{"formula": "triclinic TaCu2O4Cl", "sg": "#2", "xc": "r²SCAN+U+rVV10", "volumetric mass density [g/cm^3]": 6.63}
{"formula": "rhombohedral GaGeS", "sg": "#166", "xc": "optB86b-vdW", "volumetric mass density [g/cm^3]": 4.28, "formation energy ΔE_cp relative to the most competing phases [meV atom⁻¹]": 50}
{"formula": "monoclinic lithium scandium hafnium nitride (Li4ScHf2N5)", "sg": "#11", "xc": "r2SCAN", "volumetric mass density [g/cm^3]": 6.82, "formation energy ΔE_cp relative to the most competing phases [meV atom⁻¹]": 2, "cohesive energy of the solid [eV per atom]": 5.41}
{"formula": "CsTi9Nb6N18", "sg": "P-31m", "xc": "r2SCAN", "volumetric mass density [g/cm^3]": 5.41, "formation energy ΔE_cp relative to the most competing phases [meV atom⁻¹]": 115, "cohesive energy of the solid [eV per atom]": 6.40, "D(E_F) [per eV per atom]": 0.32}
{"formula": "tetragonal Ni6SiTe2", "sg": "#107", "xc": "r2SCAN", "volumetric mass density [g/cm^3]": 8.31, "cohesive energy of the solid [eV per atom]": 4.38, "D(E_F) [per eV per atom]": 0.548}
{"formula": "hexagonal Y-Zn-Sn compound Y5ZnSn3", "sg": "#193", "xc": "r2SCAN", "volumetric mass density [g/cm^3]": 6.02, "formation energy ΔE_cp relative to the most competing phases [meV atom⁻¹]": 27, "cohesive energy of the solid [eV per atom]": 4.32, "D(E_F) [per eV per atom]": 0.68}
{"formula": "triclinic bismuth magnesium aluminum telluride (BiMg4Al5Te10)", "sg": "#1", "xc": "r²SCAN+rVV10", "volumetric mass density [g/cm^3]": 4.41, "formation energy ΔE_cp relative to the most competing phases [meV atom⁻¹]": 22, "cohesive energy of the solid [eV per atom]": 3.34}
{"formula": "tetragonal Ta-Nb-Bi compound Ta19Nb4Bi2", "sg": "#123", "xc": "r2SCAN", "volumetric mass density [g/cm^3]": 14.52, "formation energy ΔE_cp relative to the most competing phases [meV atom⁻¹]": 24, "cohesive energy of the solid [eV per atom]": 7.26, "D(E_F) [per eV per atom]": 1.12}
{"formula": "Ti4Al3Si", "sg": "Pmma", "xc": "r2SCAN", "volumetric mass density [g/cm^3]": 4.01, "formation energy ΔE_cp relative to the most competing phases [meV atom⁻¹]": 96, "cohesive energy of the solid [eV per atom]": 4.74, "D(E_F) [per eV per atom]": 0.69}
{"formula": "tetragonal Fe-Co-Ni compound FeCoNi2", "sg": "#123", "xc": "r2SCAN", "volumetric mass density [g/cm^3]": 8.87, "formation energy ΔE_cp relative to the most competing phases [meV atom⁻¹]": 23, "cohesive energy of the solid [eV per atom]": 4.78, "D(E_F) [per eV per atom]": 0.59}
{"formula": "tetragonal Zn3H2O2", "sg": "#115", "xc": "r2SCAN", "volumetric mass density [g/cm^3]": 4.82, "formation energy ΔE_cp relative to the most competing phases [meV atom⁻¹]": 81, "cohesive energy of the solid [eV per atom]": 2.96}
{"formula": "rhombohedral titanium nitride (Ti3N2)", "sg": "#167", "xc": "r2SCAN", "volumetric mass density [g/cm^3]": 5.12, "formation energy ΔE_cp relative to the most competing phases [meV atom⁻¹]": 55, "cohesive energy of the solid [eV per atom]": 6.35, "D(E_F) [per eV per atom]": 0.39}
{"formula": "tetragonal scandium zirconium vanadium nitride (ScZr2V3N3)", "sg": "#129", "xc": "r2SCAN", "volumetric mass density [g/cm^3]": 6.15, "formation energy ΔE_cp relative to the most competing phases [meV atom⁻¹]": 2, "cohesive energy of the solid [eV per atom]": 6.25, "D(E_F) [per eV per atom]": 0.38}
{"formula": "rhombohedral ThBa2As2Se", "sg": "#166", "xc": "r²SCAN+rVV10", "volumetric mass density [g/cm^3]": 6.22, "cohesive energy of the solid [eV per atom]": 5.10}
{"formula": "monoclinic calcium iron scandium oxide (Ca2FeScO6)", "sg": "#14", "xc": "r²SCAN+U", "volumetric mass density [g/cm^3]": 4.10}
{"formula": "tetragonal Co-Ni-Pt compound CoNiPt2", "sg": "#123", "xc": "r2SCAN", "volumetric mass density [g/cm^3]": 15.95, "formation energy ΔE_cp relative to the most competing phases [meV atom⁻¹]": 7, "cohesive energy of the solid [eV per atom]": 5.32, "D(E_F) [per eV per atom]": 0.99}
{"formula": "rhombohedral lanthanum aluminum oxide (La15Al16O48)", "sg": "#155", "xc": "r2SCAN", "volumetric mass density [g/cm^3]": 6.28, "formation energy ΔE_cp relative to the most competing phases [meV atom⁻¹]": 47, "cohesive energy of the solid [eV per atom]": 6.69, "D(E_F) [per eV per atom]": 0.35}
{"formula": "triclinic Al3Be12Mg12Si22P47", "sg": "#1", "xc": "LAK", "volumetric mass density [g/cm^3]": 2.31, "formation energy ΔE_cp relative to the most competing phases [meV atom⁻¹]": 101}
{"formula": "cubic sodium scandium vanadium oxide (Na3Sc2V3O12)", "sg": "#230", "xc": "r²SCAN+U", "volumetric mass density [g/cm^3]": 3.37, "formation energy ΔE_cp relative to the most competing phases [meV atom⁻¹]": -47}
{"formula": "tetragonal scandium indium nitride (Sc5InN5)", "sg": "#123", "xc": "r2SCAN", "volumetric mass density [g/cm^3]": 4.81, "formation energy ΔE_cp relative to the most competing phases [meV atom⁻¹]": 117, "cohesive energy of the solid [eV per atom]": 6.08, "D(E_F) [per eV per atom]": 0.08}
{"formula": "monoclinic lead zinc aluminum fluoride (PbZnAlF7)", "sg": "#15", "xc": "r2SCAN", "volumetric mass density [g/cm^3]": 6.07, "formation energy ΔE_cp relative to the most competing phases [meV atom⁻¹]": 19, "cohesive energy of the solid [eV per atom]": 4.49}
{"formula": "rhombohedral magnesium oxide (Mg26O25)", "sg": "#148", "xc": "r2SCAN", "volumetric mass density [g/cm^3]": 3.53, "formation energy ΔE_cp relative to the most competing phases [meV atom⁻¹]": 28, "cohesive energy of the solid [eV per atom]": 5.15}
{"formula": "cubic Y-Pd-Pb compound Y2PdPb6", "sg": "#225", "xc": "r2SCAN", "volumetric mass density [g/cm^3]": 9.76, "formation energy ΔE_cp relative to the most competing phases [meV atom⁻¹]": 239, "cohesive energy of the solid [eV per atom]": 3.45, "D(E_F) [per eV per atom]": 0.65}
{"formula": "monoclinic magnesium cadmium zinc oxide (Mg11CdZn12O24)", "sg": "#6", "xc": "r²SCAN+rVV10", "volumetric mass density [g/cm^3]": 4.51, "formation energy ΔE_cp relative to the most competing phases [meV atom⁻¹]": 66, "cohesive energy of the solid [eV per atom]": 4.49}